Calculated properties

According to r2SCAN+rVV10, from the Fermi surface, Pt₂RhSr₃ (P6₃/mcm, No. 193) has a mean plasma frequency of 3.67 eV. According to DFT (r2SCAN), Bi₂Pd₂Ba₃S (Cmcm, No. 63) has a computed band gap E_g of 0.00 eV.